Simulation summary

In4AsP3 [P63mc, hexagonal] by an optimally tuned hybrid (PBE-based, with a spin-orbit correction) => computed optimally tuned hybrid-functional separation between the lowest direct gap and the fundamental gap 0.00 eV
CdZnSeS [R3m, rhombohedral] by an optimally tuned hybrid (PBE-based, with a spin-orbit correction) => computed optimally tuned hybrid-functional separation between the lowest direct gap and the fundamental gap 0.00 eV
LuCuZn2Te4 [R3m, rhombohedral] by an optimally tuned hybrid (PBE-based, with a spin-orbit correction) => computed optimally tuned hybrid-functional separation between the lowest direct gap and the fundamental gap 0.93 eV
Cd3Zn2TeSe4 [Imm2, orthorhombic] by an optimally tuned hybrid (PBE-based, with a spin-orbit correction) => computed optimally tuned hybrid-functional separation between the lowest direct gap and the fundamental gap 0.00 eV
Ag2Zn2GeSiTe6 [P21] by an optimally tuned hybrid (PBE-based, with a spin-orbit correction) => computed optimally tuned hybrid-functional separation between the lowest direct gap and the fundamental gap 0.04 eV
GaSeCl [P-3m1, trigonal] by an optimally tuned hybrid (PBE-based, with a spin-orbit correction) => computed optimally tuned hybrid-functional separation between the lowest direct gap and the fundamental gap 0.00 eV
K2YScO4 [R-3m, rhombohedral] by an optimally tuned hybrid (PBE-based, with a spin-orbit correction) => computed optimally tuned hybrid-functional separation between the lowest direct gap and the fundamental gap 0.38 eV
PdIBr [I-4, tetragonal] by an optimally tuned hybrid (PBE-based, with a spin-orbit correction) => computed optimally tuned hybrid-functional separation between the lowest direct gap and the fundamental gap 0.27 eV